hybrid DFT (HSE06) predicts that SrZnBiH(11-20) surface in P3m1, No. 156 (13.5 Å thin film) has a calculated E_gap of 1.75 eV.
HISS gives the (010) surface of ScZr2Au6 in C2/m (7.7 Å film) (remark: doubtful: it includes the strain energy of another functional's geometry) a γ_surf of 1.09 J/m^2.